First-principles data

## La2OBr3 (space group C2/m)
r²SCAN+rVV10 results
nearest-neighbour La–O distance: 2.39 Å
nearest-neighbour La–Br distance: 3.00 Å

## TaV5Pt2 (space group P-4m2)
r²SCAN results
E_f: -0.5 eV atom⁻¹

## Sr2Rh3Si (space group R-3m)
r²SCAN results
optical absorption per unit volume of a small spherical particle in water between 400 and 700 nm: 20 μm²/μm³
optical absorption per unit volume of a small spherical particle in water between 700 and 1350 nm: 5.2 μm²/μm³

## Sr2AgIn6 (space group C2/m)
r²SCAN results
bulk resistivity times mean free path along the axis where the product is largest: 22.4 ×10⁻¹⁶ Ω m²

## CdNiF6 (space group R-3)
r²SCAN+U results
splitting of the top two valence bands: 0.00 eV

## Ru(TeO3)2 (space group P2_1/c)
r²SCAN results
largest local spin moment inside an integration sphere: 1.13 Bohr magnetons
min E(other magnetic orders) − min E(altermagnetic orders): -2.7 meV per magnetic atom

## NaCeCuTe3 (space group Cmcm)
r²SCAN+rVV10 results
electron effective mass along the a axis: 19 m₀

## Pd6AuGa2 (space group Fmmm)
r²SCAN results
unscreened Drude plasma energy: 5.97 eV
smallest eigenvalue of the unscreened plasma frequency tensor: 5.69 eV
plasmonic FOM (−Re ε/Im ε) at 633 nm: 0.52
solar absorptance of an opaque sample: 34 %
luminous transmittance of a 10 nm thick film: 31 %
width of the hyperbolic region: 0.00 eV